First-principles data

Calculations on TiMnNi2Ga2 in P63/mmc, hexagonal with DFT (PBE) yield a volume of 13.3 Å³/atom. Calculations on Mg3NiO4 in P4/mmm, tetragonal with r²SCAN+U+rVV10 yield a volume of 9.2 Å³/atom. Calculations on NaPt2AlO6 in Cmcm with r²SCAN+rVV10 yield a calculated band gap of 2.66 eV. With DFT (PBE), we obtain for K2SO4 in Cmc21, orthorhombic a density of 2.31 g/cm³, an energy above competing phases of 24 meV/atom and a cohesive energy of 4.31 eV/atom. In the lab, K2SO4 (orthorhombic, Pnma) shows a density of 2.665 g/cm³ (single crystal, 293 K).